With MACE-MPA-0 (machine-learned potential), we obtain for HfCo2Al (space group P4/mmm) an arithmetic mean of the Voigt and Reuss shear moduli of 80.11 GPa, a VRH Young's modulus of 208.5 GPa, a C11 of 245.3 GPa, a C12 of 138.4 GPa, a C13 of 132.8 GPa and a C33 of 276.3 GPa. Calculations on ordered Ga0.5In1.5NSb (space group Pm) (uniaxial [001] strain of +2.4%, laterally clamped) with r2SCAN yield an average nearest-neighbor distance of 2.273 Å, a shortest Ga–neighbor distance in the first coordination shell of 1.962 Å and a distance from gallium to the furthest atom in its first coordination sphere of 1.962 Å. Calculations on beta-Li3TaO4 (space group C2/c) (at 10 GPa) with PBEsol yield an average electron effective mass of 1.36 m0. With PBEsol, we obtain for CoAuCu4Sn6 (space group P-3m1) (at 10 GPa) an atomic volume of 17.1 Å3/atom. With HSE06, we obtain for MgGa2SSe3 (space group P1) a length of lattice vector a of 5.682 Å, a b-axis lattice constant of 5.739 Å, a lattice parameter c of 6.661 Å, a density ρ of 4.130 g/cm³, an average nearest-neighbor distance of 2.371 Å and a distance from gallium to the furthest atom in its first coordination sphere of 2.421 Å. With TASK, we obtain for CH3GeNO (space group Pnma) a m_h* (harmonic average over directions) of 3.477 m0. With HSE06, we obtain for V2Co3 (space group Cmcm) a computed VBM–CBM gap of 0.00 eV. With SevenNet-l3i5 (machine-learned potential), we obtain for Ba2Y2O5 (space group P21/c) a compression modulus of 43 GPa. Calculations on Sc2FeRu3C2P2 (space group Cm) ((100)-plane biaxial strain: +1.6%, cell clamped out of plane) with r2SCAN yield a density of states within about 0.2 eV of the Fermi energy of 0.388 states/eV per atom, an energy difference ΔE with respect to the unstrained lattice of 8.913 meV/atom and a mean in-plane stress σ_∥ (positive = tensile) of 6.632 GPa. Calculations on Pb2CdS3 (space group I4/mmm) with SevenNet-0 (machine-learned potential) yield an atomic volume of 25.4 Å3/atom. With PBEsol, we obtain for Al2B5N4P3 (space group Imm2) an atomic volume of 9.5 Å3/atom. With PET-MAD-S 1.6 (machine-learned potential), we obtain for HfZr3Ti3Sn (space group P3m1) a heat of formation of -0.12 eV atom⁻¹. With DD-r²SCANH+SOC, we obtain for ScInS2 (space group P63/mmc) ((10-10) plane strained biaxially by -0.5%) a computed lowest direct bandgap of 2.233 eV. Calculations on Rh2CuAl4 (space group R-3m) with MACE-MPA-0 (machine-learned potential) yield an arithmetic mean of the Voigt and Reuss shear moduli of 49.70 GPa, a VRH Young's modulus of 133.8 GPa, a C11 of 250.0 GPa, a C12 of 113.3 GPa, a C13 of 91.13 GPa and a C33 of 221.6 GPa. With PBEsol, we obtain for Ba2ScNbO6 (space group Amm2) ((010)-plane biaxial strain: -4.5%, cell clamped out of plane) an average nearest-neighbor distance of 2.092 Å, a shortest Ba–neighbor distance in the first coordination shell of 2.698 Å and a distance from barium to the furthest atom in its first coordination sphere of 2.918 Å. With optB88-vdW, we obtain for Ag2TeI6 (space group R-3) a computed lowest direct bandgap of 1.066 eV.